Simulation summary

Crystal  Symmetry  System  Functional  Calculated band gap Eg [eV]
orthorhombic I₃KO₁₃V₂  Ima2, no. 46  structure from r2SCAN relaxation  HISS  3.32
hexagonal Ca₅(PO₄)₃F (pentacalcium fluoride triphosphate)  P6₃/m, no. 176  -  optB86b-vdW  5.71